Computed values

orthorhombic CoRhRu2 (Pmm2), +3% isotropic strain within the (001) plane; DFT-r2SCAN; density of states within about 0.4 eV of the Fermi level 1.091 states/eV per atom; largest spin moment on one atom 1.918 μB
monoclinic Mo3Nb (C2/m), Immm site ordering; DFT-PBEsol; density of states within about 0.4 eV of the Fermi level 0.529 states/eV per atom; energy relative to the P2/m order -12.45 meV/atom
Pt10GaAlP2 (Pmmm), +3% uniaxial strain along [100]; WC; density of states within about 0.4 eV of the Fermi level 0.204 states/eV per atom
tetragonal Nb3SrBa2O9 (P4/mmm); DFT-r2SCAN; density of states within about 0.4 eV of the Fermi level 0.247 states/eV per atom